When Al(CH3)3 on Rh(111) with 7.0 preadsorbed CH3 per nm² (in-plane cell area 1.01 nm²) is calculated with optB88-vdW//rev-vdW-DF2 (remark: the same calculation in rev-vdW-DF2 missed its lab check on clean surfaces), the adsorption energy E_ads (negative = bound) is -0.82 eV. When H out-diffusion at the Ni/Si-terminated NiSi(111) surface (axes b < a < c, the most weakly bound atom of an adsorbed layer of 10.4 H atoms/nm² (8 per cell), with the others left on the surface, from its most stable site up to 2.15 Å deep to that on the surface, no tunneling) is calculated with BEEF-vdW + harmonic transition-state theory on rescaled rev-vdW-DF2 geometries and vibrations (remark: not checked against measurements), the log₁₀(k/s⁻¹) at 200 °C is 12.0, the log₁₀(k/s⁻¹) at 300 °C is 12.2 and the log₁₀(k/s⁻¹) at 400 °C is 12.4. When the reaction [C3H6Cl2Si]H* + RuO4 → [C3H6Cl2Si]ORuO2(OH)* at a full inhibitor layer of trichloro(propyl)silane (bound by Si(nPr)Cl3 + H* → SiC3H7Cl2* + HCl; 2.6 per nm²), less one molecule per cell, on amorphous Si3N4, surface groups: 4.3 NH2/nm² + 4.3 NH/nm² (A = 1.16 nm², P = 10 Pa) is calculated with transition-state theory on optB88-vdW//r2SCAN+rVV10 (remark: not checked against measurements; from a constrained structure, not a true saddle; its edge-sharing tetrahedra may be unusually reactive; one patch of a glass that a learned potential made; the product can fall back, so it assumes a further step that takes 1 s; the slab has a lower form; with estimated vibrations), the log₁₀ of the net reaction rate per surface site (s⁻¹) at 150 °C, side reactions ignored is -5.4, the log₁₀ of the net reaction rate per surface site (s⁻¹) at 250 °C, side reactions ignored is -5.2 and the log₁₀ of the net reaction rate per surface site (s⁻¹) at 350 °C, side reactions ignored is -6.5. We ran optB88-vdW//rev-vdW-DF2 on BF adsorbed on Mo(110) precovered with 23.2 B per nm² (1.12 nm² cell) (remark: the same calculation in rev-vdW-DF2 missed its lab check on clean surfaces) and found that its ΔE_form with BH3, HF and H2 gases as the energy reference is -2.81 eV and its coverage-induced change in adsorption energy from the clean surface (positive if weaker) is -0.24 eV.